{"compound": "Rb2CeO3", "space_group": "C2/m", "method": "DFT-r2SCAN", "mean atomic volume [Å^3/atom]": 19.2}
{"compound": "CoNi₃Ge₈", "space_group": "Pm3̄m, no. 221", "method": "RPBE", "remark": "on (111)", "RPBE electric double-layer capacitance [μF/cm²]": 14.7, "PZC (RPBE) [V]": -0.36}
{"compound": "Rh₂HfGa", "space_group": "I4/mmm, no. 139", "method": "DFT-r2SCAN", "net magnetization [Bohr magnetons per atom]": 0.00}
{"compound": "Sc₂BC₂", "space_group": "I4/mmm, no. 139", "method": "r2SCAN+rVV10", "shear elastic modulus [GPa]": 79, "Young's modulus E [GPa]": 202}